hafnium diarsenide in No. 129 was studied in LDA (VWN), where its electronic DOS in a window of about ±0.2 eV centered on the Fermi energy equals 0.306 states/eV per atom.

Within DFT-PBEsol, HfIr in No. 123 is found to have an electronic DOS in a window of about ±0.2 eV centered on the Fermi energy of 0.747 states/eV per atom and a mean Fermi speed of 5.186 10⁵ m/s.

Within mBEEF, CrTaF6 in No. 225 is found to have an electronic DOS in a window of about ±0.2 eV centered on the Fermi energy of 1.270 states/eV per atom, an electron spin polarization in an energy window around EF of -24.31 % and a maximum site-projected spin moment of 4.182 μB.

Within DFT-PBEsol, ZrHfAg in P4/nmm is found to have an electronic DOS in a window of about ±0.2 eV centered on the Fermi energy of 0.947 states/eV per atom, a Hill-averaged shear modulus GH of 43.96 GPa, a VRH Young's modulus of 116.3 GPa, an elastic constant C11 of 167.4 GPa, an elastic constant C12 of 63.30 GPa and an elastic constant C13 of 94.37 GPa.

Sr2AlAu in No. 38 was studied in r2SCAN+SOC, where its electronic DOS in a window of about ±0.2 eV centered on the Fermi energy equals 0.721 states/eV per atom and its mean Fermi speed equals 3.821 10⁵ m/s.

W2B3 in Imm2 was studied in AM05, where its electronic DOS in a window of about ±0.2 eV centered on the Fermi energy equals 0.260 states/eV per atom.

ZrTaV2Ge2 in No. 99 was studied in DFT-HSE06, where its electronic DOS in a window of about ±0.2 eV centered on the Fermi energy equals 0.280 states/eV per atom.

Within vdW-DF-cx, Mg2ScSn in No. 123 (ε_biax = +1.2% in the (001) plane) is found to have an electronic DOS in a window of about ±0.2 eV centered on the Fermi energy of 0.389 states/eV per atom, a mean Fermi speed of 6.189 10⁵ m/s, an energy relative to the unstrained structure of 2.541 meV/atom and a mean in-plane stress σ∥ (positive = tensile) of 1.629 GPa.

Within mBEEF, SrPbCu2O2S2 in No. 156 is found to have an electronic DOS in a window of about ±0.2 eV centered on the Fermi energy of 0.756 states/eV per atom.

Within DFT-PBEsol, Cu2PtIn in No. 139 is found to have an electronic DOS in a window of about ±0.2 eV centered on the Fermi energy of 0.344 states/eV per atom, a mean Fermi speed of 9.987 10⁵ m/s, a Hill-averaged shear modulus GH of 42.39 GPa, a VRH Young's modulus of 117.0 GPa, an elastic constant C11 of 214.0 GPa and an elastic constant C12 of 142.8 GPa.

RuGeSi in P-62m was studied in DFT-r2SCAN, where its electronic DOS in a window of about ±0.2 eV centered on the Fermi energy equals 0.681 states/eV per atom.

Within DFT-HSE06, RhCu2 in P-3m1 is found to have an electronic DOS in a window of about ±0.2 eV centered on the Fermi energy of 0.514 states/eV per atom and a mean Fermi speed of 5.915 10⁵ m/s.

Mg4IrAgGe2 in P-6m2 was studied in DFT-r2SCAN, where its electronic DOS in a window of about ±0.2 eV centered on the Fermi energy equals 0.212 states/eV per atom.

ScO2 in P-1 (+2% uniaxial strain along [001]) was studied in DFT-r2SCAN, where its electronic DOS in a window of about ±0.2 eV centered on the Fermi energy equals 0.310 states/eV per atom, its energy relative to the unstrained structure equals 1.852 meV/atom and its σ (uniaxial, tension positive) equals 2.713 GPa.

Within DFT-r2SCAN, L12 TiCo3 in Pm-3m (-1.2% biaxial strain in the (110) plane) (remark: doubtful) is found to have an electronic DOS in a window of about ±0.2 eV centered on the Fermi energy of 0.809 states/eV per atom, a mean Fermi speed of 2.863 10⁵ m/s, an electron spin polarization in an energy window around EF of -92.11 %, a maximum site-projected spin moment of 1.314 μB, an energy relative to the unstrained structure of 4.081 meV/atom and a mean in-plane stress σ∥ (positive = tensile) of -4.854 GPa.

Within DFT (LDA), TiAgCu4 in No. 216 is found to have an electronic DOS in a window of about ±0.2 eV centered on the Fermi energy of 0.694 states/eV per atom.